Fe at the coincidence interface of Cu(111) with Ru(0001), one solute atom per 0.72 nm², matched at 13:12 surface cells, rotated by 16.1°, Ru strained by -2.7% and -2.7% by GGA-PBEsol (remark: the same calculation in r2SCAN missed its lab check; an idealized interface, with no sites tried inside the Ru; the conductor would break within itself first) => Rice-Wang change in work of separation per solute atom, solute on the Ru fracture surface (negative if embrittling) 0.69 eV
K substituting for Ta in amorphous Ta₃₉Al₁₄N₄₇, mean across local environments, one per site by RPBE on r²SCAN geometries (remark: not checked against measurements; a learned potential made the glass; other atoms move most in some hops; some hops don't start from their lowest state; some hops differ from the host atom's; only 2 sites gave a value; sites were chosen for an easy hop of the host's atom) => vacancy-assisted diffusion activation energy measured from the Ta self-diffusion value (difference of migration barriers, less the binding to the vacancy) -0.84 eV
amorphous indium gallium zinc oxide with an atomic ratio of In:Ga:Zn = 1:3:6, Zn atom (neighbours O at 1.87, 1.90, 1.97 and 2.29 Å; nearest metal Ga at 2.91 Å), melt-quench model no. 5, without defects by r²SCAN (remark: not checked against measurements; a learned potential made the glass) => initial-state Zn 1s core-level binding energy shift relative to the Zn average in the defect-free film 0.48 eV
Ag diffusion along the coincidence-site-lattice interface between Cu(111) and Ta-terminated WC-structured TaN(0001), near-coincidence 4:3 cell, rotated through 30°, TaN layer under -0.6% and -0.6% in-plane strain by RPBE (remark: the same calculation in r2SCAN missed its lab check; an idealized interface) => diffusion activation energy along [-101], including any defect formation 0.99 eV, diffusion activation energy along [1-21], including any defect formation 0.99 eV, activation energy difference relative to bulk diffusion, along the easiest direction -0.57 eV, ΔQ + E_seg for the direction of lowest activation energy, with ΔQ = Qgb − Q_bulk -0.67 eV
C_O defect near the interface between amorphous HfO₂ and the amorphous In₃GaZn₂O₈ beneath it, 6.4 Å deep in a-In₃GaZn₂O₈, measured from interface 2 by r²SCAN (remark: one site in one model; shallow levels aren't counted; includes a wider rearrangement of the stack) => thermodynamically stable charge state for all Fermi levels in the gap of amorphous In₃GaZn₂O₈ 6 e
indium monophosphide (InP) (F-43m), In primary knock-on atom (PKA), E_PKA = 11.9 eV, single run, coordination 4 P, 144-atom box, 0 K, recoil angle ≈3° to [111] and 3° to a PKA-to-neighbor bond vector, impact parameter b = 0.1 Å for P 2.5 Å ahead by r²SCAN (remark: not checked against measurements) => stored defect energy after relaxation 7.54 eV
Ni(EtCp)2 adsorbed on Al/Ni-terminated NiAl(110) precovered with 21.9 Ni per nm², 1.64 nm² surface supercell by RPBE//rev-vdW-DF2 (remark: the same calculation in rev-vdW-DF2 missed its lab check on clean surfaces; the program warned about an electronic state) => adsorption energy (negative values indicate binding) -0.57 eV
(0001) surface of β-Si₃N₄ bearing 6.0 NH₂ and 6.0 NH per square nanometer, band of the antisymmetric C-H stretch of CH2 bonded to two C (one mode per cell) at the reacting site after the step Ru(chd)(CO)3 → Ru(chd)(CO)2* + CO (chd = 1,3-cyclohexadiene), 1.5 nm² supercell by rev-vdW-DF2 (remark: the product may have lower forms) => avg. bond length (stretching bonds) 1.107 angstrom
oxygen vacancy with incorporated hydrogen near the interface between amorphous ZrO₂ and the amorphous Al₂O₃ beneath it, 5.4 Å deep in a-ZrO₂, measured from interface 1 by HSE (remark: one site in one model; not checked against measurements) => energy gain on capture of a free H atom (positive if bound) without change of the charge state +1 3.35 eV
reaction Ir(EtCp)(cod)* + H* → Ir(cod)* + EtCpH* on Ir(100), EtCpH: 1-ethylcyclopentadiene, cod: 1,5-cyclooctadiene by harmonic transition-state theory on RPBE//rev-vdW-DF2 (remark: the path may rise further; only an estimate, as no saddle converged) => log10(kf/s⁻¹) at 200 °C, per site at unit coverages 8.1, log10(kf/s⁻¹) at 300 °C, per site at unit coverages 8.8, log10(kf/s⁻¹) at 400 °C, per site at unit coverages 9.4, log₁₀(k_−1/s⁻¹), reverse step, per site with θ = 1 for each reacting adsorbate, T = 300 °C -12.8
initial complex formed between IrCl₃ and N₂H₄ in the gas phase before the oxidative-addition step that yields Ir(NH₂)₂Cl₃, total spin 1 by ωB97X-D3(BJ) => internuclear distance R(N-N) of the bond that undergoes scission 1.45 angstrom, Mayer bond order of the N-N bond cleaved in the reaction 1.05, Ir-N distance, shorter of the reaction's new bonds 2.07 angstrom, MBO of the shorter Ir–N bond formed by the reaction 0.59, r(Ir–N) for the longer of the bonds formed in the reaction 2.94 angstrom, Ir-N Mayer index, longer of the reaction's new bonds 0.09
Ga vacancy (V_Ga) near the heterojunction of pseudomorphic Al₀.₂₅Ga₀.₇₅N with GaN(0001), d = 3.6 Å from interface 1 into GaN, (0001) Ga-face of GaN abutting Al₀.₂₅Ga₀.₇₅N, NN: 4 N by HSE (remark: one site in one model; this method missed its lab check) => isotropic part of the 14N hyperfine tensor at the atom with the largest spin, charge state 0 12.4 MHz
wurtzite GaN (P63mc), Fe on Ga's site next to Si on Ga's site, charge 0, C1 symmetry, local vibrational mode: the highest of 8, mainly a stretch of N-Si by r²SCAN => harmonic wavenumber 836 1/cm, harmonic frequency with the defect's ²⁸Si replaced by ³⁰Si 829 1/cm, ν̃_harm (¹⁴N → ¹⁵N at an N 1.74 Å from the defect Si) 817 1/cm
bixbyite yttrium sesquioxide, Ge-O pair (Ge_Y–Oᵢ), charge +2, C1 symmetry, local vibrational mode: the only one found about its light atoms, mainly a stretch of O-O by r²SCAN (remark: its lab check passed, but had no case like this) => change in harmonic vibrational frequency upon ¹⁸O labeling of the ¹⁶O atom of the defect -23.7 1/cm, change in harmonic vibrational wavenumber when one ¹⁶O located 1.43 Å from the defect's oxygen is replaced by ¹⁸O -24.5 1/cm
a 4-atom Mn cluster on bare GaAs(110), lowest flat-lying form by r²SCAN+rVV10 (remark: an atom lies within the surface; the flat form isn't level) => closest Mn···Mn contact within the cluster 2.69 angstrom, shortest distance to a surface Ga atom 2.46 angstrom, cluster charge by Bader (QTAIM) partitioning 2.99 e, total Hirshfeld spin moment of the cluster 0.4 Bohr magnetons, adhesion energy of the cluster to the support, without cluster relaxation energy (positive = attractive) 7.88 eV
chlorine interstitial defect in amorphous In-Ga-Zn oxide of metal composition In:Ga:Zn = 2:2:1 by DD-PBE0 (remark: a learned potential made the glass; not checked against measurements; a lower hop is often missed; one hop doesn't show how mobile it is) => site-to-site σ of the lowest single-hop barrier, Cl moving in charge state -1 0.55 eV